First-principles data

Task: estimate the PBEsol result for orthorhombic CdMg4O5 in Immm, no. 71 (pressurized to 8 GPa) (remark: without LO-TO splitting).
Answer: highest phonon wavenumber at q = 0 (without LO–TO splitting) 639 cm⁻¹

Q: What does rev-vdW-DF2 give for NiBr2 in P42/mnm (remark: doubtful; without LO-TO splitting)?
A: The highest phonon wavenumber at q = 0 (without LO–TO splitting) is 227 cm⁻¹.